DFT results

Compound & Case & Functional & Remark & Result \\
\hline
otherwise H-terminated Si(001)-(2×1) & reaction AsH3(g) → AsH2* + H* (dissociative adsorption; AsH2 goes to the Si atom and H to the Ge atom) at the two atoms of one dimer (bare Si and bare Ge), 2.36 nm² simulation cell & ωB97M-V//r2SCAN+rVV10 with a CCSD(T) cluster correction & r2SCAN+rVV10 missed its lab check on barriers & activation energy from the adsorbed state 0.71 eV; transition state energy with respect to the isolated reactants -0.18 eV; reverse activation energy 2.15 eV \\
OH-terminated α-cristobalite SiO$_{2}$(101), 4.9 single SiOH/nm² & reaction O-H* + AlMe2(OiPr) → O-AlMe(OiPr)* + CH4 (first ligand exchange), 1.63 nm² simulation cell & r2SCAN+rVV10 & this method missed its lab check on barriers & activation energy from the adsorbed state 0.57 eV; transition state energy with respect to the isolated reactants -1.08 eV; E$_{b}$,rev referenced to the adsorbed products 2.29 eV \\
H-covered Si(001)-2×1, strained by +3.0% in its plane & reaction H* + H* → H2(g) (recombinative desorption; both atoms leave one Si atom) with both atoms from the first of two neighbouring top atoms that aren't dimerised (SiH-H and SiH-H), 2.51 nm² cell & ωB97M-V//r2SCAN+rVV10 & r2SCAN+rVV10 missed its lab check on barriers; the saddle may be that of another motion & reaction barrier 2.03 eV; E$_{b}$,rev referenced to the adsorbed products -0.01 eV \\